First-principles data

When bismuth orthotantalate (BiTaO4) (Pnna) is calculated with r2SCANh, the magnetic moment is 0.00 Bohr magnetons per atom.
We ran r2SCAN+U on MnCuLiTeO6 (P1) and found that its largest atomic magnetic moment is 3.29 μ_B, its magnetization is 0.33 T and its ferromagnetic stabilization energy relative to the lowest competing magnetic order is -47.7 meV per magnetic atom.
When Ir3Os2La2B4 (Fmmm) is calculated with GGA-PBE, the mean atomic volume is 14.7 Å³ per atom.
We ran r2SCAN+U on Fe2TlF7 (Pmc21) and found that its mean atomic volume is 14.3 Å³ per atom.
We ran r²SCAN on Pd2RuV (P4/mmm) and found that its elastic shear modulus is 104 GPa and its elastic modulus is 266 GPa.
We ran r²SCAN on Na6Fe(SO4)(OH)6 (R3) and found that its mean atomic volume is 14.4 Å³ per atom.
When K3BP2 (P42/mnm) is calculated with DD-RSH-CAM, the theoretical band gap E_g is 3.33 eV.
When NiNa2Se2 (C2/m) is calculated with r²SCAN, the formation energy is -0.86 eV per atom.